Computed values

Within DFT-r2SCAN, grossite Al₄CaO₇ is found to have a κ_L along a at 600 K (BTE, r2SCAN) of 4.66 W/mK, a κ_ph(600 K) parallel to b from the Peierls–Boltzmann equation at the r²SCAN level of 4.24 W/mK, a c-axis lattice thermal conductivity at 600 K from the Boltzmann transport equation with r2SCAN of 6.32 W/mK, a phonon mean free path at which the normalized cumulative κ_L reaches 0.5 (BTE with r2SCAN, T = 600 K) of 13.9 nm, a direction-averaged phonon thermal conductivity of the isotopically pure crystal at 600 K from the Boltzmann transport equation with r2SCAN of 5.14 W/mK and a 4ph scattering rate Γ_4ph normalised by the total rate for heat-carrying modes at 600 K (BTE with r2SCAN force constants) of 12.9 %.

Within DFT-r2SCAN, TiTa6W5 in Immm is found to have a net spin moment of 0.00 μ_B/atom.

Within DFT-r2SCAN, orthorhombic Na₅O₄Y (111) in Pbca, #61 is found to have an ionization potential (IP) of 2.43 eV.

rhombohedral MoO₆V₃ in R3, #146 was studied in r2SCAN+U, where its crystal density equals 5.40 g/cm³ and its energy relative to competing phases equals 14 meV/atom.

Within DFT-r2SCAN, monoclinic C₆Ta₅Ti in C2/m, #12 is found to have a ratio of the second-largest to the largest principal plasma energy of 0.99, a total solar absorptance of a smooth, flat surface of 36 %, a luminous transmittance in daylight (10 nm film) of 49 %, a quasi-static Q_LSPR (−ε_1/ε_2) at 633 nm of 0.63, a 633 nm reflectivity of 57 % and a ΔR between polarizations at 633 nm of 1 points.

Within DFT-r2SCAN, TbRh3Be2 in P6/mmm is found to have a mean atomic volume of 14.0 Å³ per atom.

Within DFT-HSE06, orthorhombic CsHgScTe₃ in Cmcm, #63 is found to have a calculated direct band gap of 1.50 eV and a calculated E_g (with SOC) of 1.24 eV.

The (100) surface of CuHg2InS4 in Pmn21 was studied in DFT-r2SCAN, where its surface formation energy equals 0.34 J/m².